DFT results

formula, symmetry, system, theory, strain energy [meV/atom], "uniaxial stress (+ tensile, − compressive) [GPa]"
Si4C3Ge, Cm, "+2% uniaxial strain along [001], other dimensions held", PET-OMAD-S (machine-learned potential), 4.985, 6.229
Cd2SSe, P3m1, -0.75% [0001] uniaxial strain, PBE, 0.354, -0.435